Computed values

Calculations on one Cr atom on freestanding graphene with a single C vacancy surrounded by 3 substitutional N atoms in place of its rim atoms with RPBE on r2SCAN+rVV10 geometries (remark: the same calculation in r2SCAN+rVV10 missed its lab check) yield a binding energy at the global-minimum site with respect to the free atom, positive if bound of 3.16 eV and a most favourable site energy, adatom on the perfect sheet taken as zero of -3.21 eV.
With RPBE ΔSCF on r2SCAN+rVV10 geometries, we obtain for an N atom (bonded to H and 2 C, and to W of the surface) of intact adsorbed pyrrole on clean W(110) (adsorbed at an areal density of 0.88/nm²) (remark: not checked against measurements) a core-level N 1s binding-energy shift (relative to N bonded to H and 2 C in gaseous pyrrole, after adding the adsorbate-free surface's work function) of -1.52 eV.
Calculations on an osmium substitutional on silicon (Os_Si) in 4H-SiC (at the k site of the Si sublattice, magnetization 1 μB (charge state +1) and 0 μB (charge state 0), metastable geometry in charge state 0) with DFT-HSE06 (remark: such values missed their lab check) yield an energy released on relaxing charge state +1 from the equilibrium geometry of charge state 0 to its own of 0.24 eV, a Huang–Rhys factor for lattice relaxation after the charge-state change 0 → +1, evaluated in charge state +1 of 3.1, an effective vibrational energy ħΩ of the charge +1 state along the +1/0 configuration coordinate of 66 meV, an energy released on relaxing charge state 0 from the equilibrium geometry of charge state +1 to its own of 0.24 eV, a Huang–Rhys factor for lattice relaxation after the charge-state change +1 → 0, evaluated in charge state 0 of 3.1 and an effective vibrational energy ħΩ of the charge 0 state along the +1/0 configuration coordinate of 66 meV.
Calculations on Hf-doped rutile TiO2 (1 Hf replacing Ti in 8 formula units) ((110) film clamped to the lattice of IrO2, space group Imm2) with r2SCAN+rVV10 (remark: not checked against measurements; functionals give different space groups; for one orientation of the dopants) yield an energy of the strained cell relative to the stress-free cell of 120.3 meV per formula unit, an avg. in-plane stress (tensile +, compressive −) of 3.8 GPa, an imposed in-plane lattice strain via the basal cell edge (+ = tensile) of -3.18 % and an in-plane strain imposed via lattice parameter c (positive = tensile) of 5.83 %.